Calculated properties

Q: What does r2SCAN give for the (11-20) NiPtF2 surface in R-3m (4.2 Å thick film)?
A: The E_vac − E_F is 4.51 eV.